Calculated properties

hybrid DFT (HSE06) gives H adatom adjacent to a vacant Mo site in suspended monolayer 2H-MoSe2 (remark: such sites, shapes and spins missed their lab check) an out-of-plane height of H above the monolayer's outer atomic plane in the -2 charge state of 1.14 Å and a Bader net charge on hydrogen in charge state -2 of -0.12 e.

hybrid DFT (HSE06) gives H adsorbed on free-standing single-layer 2H-WTe2 (remark: the same atoms are lower as another defect; such sites, shapes and spins missed their lab check) an out-of-plane height of H above the monolayer's outer atomic plane in the 0 charge state of 0.02 Å, a Bader net charge on hydrogen in charge state 0 of -0.23 e, a net spin polarization N_↑ − N_↓ in the -1 charge state of 0.0 μB, a nearest-neighbour H–Te distance in charge state -1 of 2.26 Å, an out-of-plane height of H above the monolayer's outer atomic plane in the -1 charge state of 1.13 Å and a Bader net charge on hydrogen in charge state -1 of -0.37 e.

hybrid DFT (HSE06) gives an adatom of H on free-standing monolayer WS2 (2H) under 4% biaxial tension (remark: the same atoms are lower as another defect; such sites, shapes and spins missed their lab check) an out-of-plane height of H above the monolayer's outer atomic plane in the -1 charge state of 1.09 Å and a Bader net charge on hydrogen in charge state -1 of -0.05 e.